Calculated properties

| formula | space group | case | functional | remark | result |
|---|---|---|---|---|---|
| intermetallic LaIrZn | - | (112̄0) surface slab, about 11 Å thick, with Co for the outermost Ir | N12 | - | N(E) within ~0.2 eV of EF 0.661 states/eV per atom |
| RuCu2Al6 | P-3m1 | (11-20) surface, 8.1 Å film | PET-MAD-S 1.6 (machine-learned potential) | - | surface formation energy 1.5 J/m2 |
| Ta3B4 | Immm | S substituting for B (3-fold site), 1 in 20 | HSE06 | doubtful: it includes the strain energy of another functional's geometry | substitution energy 5.8 eV |
| monoclinic cesium barium cadmium oxide Cs₂BaCd₂O₄ | C2/m, monoclinic | - | PBEsol | - | softest optical mode frequency at q = 0 (negative if unstable) 44.09 1/cm |
| Sc2TiZn3 | P4/mmm | (110) surface, 9.1 Å film | GAM | - | N(E) within ~0.2 eV of EF 1.279 states/eV per atom |
| orthorhombic intermetallic AgRh₃NiPt₄ | Fmm2, orthorhombic | - | HSE06 | - | theoretical bandgap 0.0 eV |
| LaSbP2 | Cm | (010) surface, 4.0 Å film | HSE06 | doubtful: the cells may differ in a second way, such as a distortion that only some of them made, so their differences needn't come from the stated change | theoretical bandgap 1.0 eV |
| orthorhombic Al₂GaPSb₂ | Imm2, orthorhombic | - | r2SCAN | - | theoretical bandgap 0.7 eV |
| orthorhombic NaHCN₂ | Pbcm, orthorhombic | point defect P_N (4-fold site), 12.5% P | B3PW91 | - | theoretical largest gap near EF 4.379 eV; theoretical energy gap between occupied and unoccupied states 4.379 eV |
| rhombohedral rubidium beryllium phosphide Rb₄BeP₂(112̄0) | R3̄m, rhombohedral | 11.5 Å film | PBEsol | - | conduction band minimum below the vacuum level 1.8 eV |
| AgSb3 | R-3m | (11-20) surface, 12.6 Å film | r2SCAN | doubtful: the cell's symmetry or starting geometry may have kept it from a lower structure | surface formation energy 0.5 J/m2 |
| tetragonal intermetallic ZrNi₂In₅(100) | I4/mmm, tetragonal | 6.5 Å film | r2SCAN | - | mean nearest-neighbor separation 2.703 Å; distance between the top and bottom atomic planes of the slab 4.936 Å; shortest interatomic distance d_min 2.475 Å |
| Nb6FeRh | Pm-3 | Ru substituting for Rh, 1 in 4 | r2SCAN | - | lattice parameter a 5.103 Å; ⟨d⟩ from the doped site to its 12 NNs 2.850 Å; volume change per atom -0.050 % |
| monoclinic calcium scandium molybdenum oxide Ca₂ScMoO₆ | C2/m, monoclinic | point defect Ta_Mo, 1 in 4 | r²SCAN+D3(BJ) | doubtful: it includes the strain energy of another functional's geometry | substitution energy -4.1 eV |
| rhombohedral titanium bismuth antimonide Ti₄Bi₃Sb | R3, rhombohedral | - | r2SCAN | - | atomic volume 21 A^3/atom |
| MgLa2Si2 | P4/mbm | Ce substituting for La, 1 in 12 | HSE06 | - | N(E) within ~0.4 eV of EF 0.291 states/eV per atom; degree of spin polarisation around EF 0.31 %; total magnetic moment per cell 1.114 μB; largest on-site spin moment 0.997 μB |